DFT results

Q: What does HSE06 give for RuB (P-6m2) (+1.2% biaxial strain in the (11-20) plane) (remark: without LO-TO splitting)?
A: The ω_max(Γ) is 525 1/cm.